DFT results

- O_i near the a-Al<sub>2</sub>O<sub>3</sub>/a-In<sub>3</sub>GaZn<sub>2</sub>O<sub>8</sub> interface, 2.2 Å into the amorphous Al2O3 from interface 1, bonded to 1 Al + 1 In + 1 O at charge +2, bonded to 2 Al + 1 In at charge -2: HSE06 (remark: one site in one model; this method missed its lab check) E<sub>t</sub> − E<sub>v</sub> (+1/0), a-In<sub>3</sub>GaZn<sub>2</sub>O<sub>8</sub> 1.17 eV, E<sub>C</sub> − E<sub>t</sub> (+1/0, a-In<sub>3</sub>GaZn<sub>2</sub>O<sub>8</sub>) 1.10 eV, E<sub>t</sub> − E<sub>v</sub> (+1/0), a-Al<sub>2</sub>O<sub>3</sub> 1.10 eV, E<sub>C</sub> − E<sub>t</sub> (+1/0, a-Al<sub>2</sub>O<sub>3</sub>) 4.34 eV
- an O vacancy with added N near the interface of amorphous HfO2 on amorphous In3GaZn2O8, 6.4 Å into the amorphous In3GaZn2O8 from interface 1: HSE06 (remark: one site in one model; the defect moves or rebonds away from this site; includes a wider rearrangement of the stack; its depth differs with its charge; this method missed its lab check) E<sub>t</sub> − E<sub>v</sub> (+5/+4), a-In<sub>3</sub>GaZn<sub>2</sub>O<sub>8</sub> 1.07 eV